Calculated properties

Compound, Case, Functional, Result
Zn6 cluster adsorbed on the clean (-111) surface of monoclinic HfO2, most stable flat-lying geometry, r²SCAN+rVV10, "minimum intra-cluster Zn-Zn bond length 2.42 angstrom; distance to the nearest surface O atom 1.97 angstrom; cluster charge by Bader (QTAIM) partitioning 0.43 e; Hirshfeld net spin population N↑ − N↓ of the cluster 0.0 μ_B; cluster–support adhesion energy, E_adh (gas-phase cluster fixed in the adsorbed geometry as reference, positive for binding) 3.79 eV"
2-atom zinc nucleus on the surface of monolayer WSe2, most stable flat-lying geometry, r²SCAN+rVV10, "minimum intra-cluster Zn-Zn bond length 2.74 angstrom; distance to the nearest surface Se atom 3.23 angstrom; cluster charge by Bader (QTAIM) partitioning 0.13 e; Hirshfeld net spin population N↑ − N↓ of the cluster 0.0 μ_B; cluster–support adhesion energy, E_adh (gas-phase cluster fixed in the adsorbed geometry as reference, positive for binding) 0.50 eV"
a 4-atom Zn cluster on Ru(0001), lowest flat-lying form, r²SCAN+rVV10, "minimum intra-cluster Zn-Zn bond length 2.62 angstrom; distance to the nearest surface Ru atom 2.46 angstrom; cluster charge by Bader (QTAIM) partitioning 0.63 e; Hirshfeld net spin population N↑ − N↓ of the cluster 0.0 μ_B; cluster–support adhesion energy, E_adh (gas-phase cluster fixed in the adsorbed geometry as reference, positive for binding) 7.90 eV"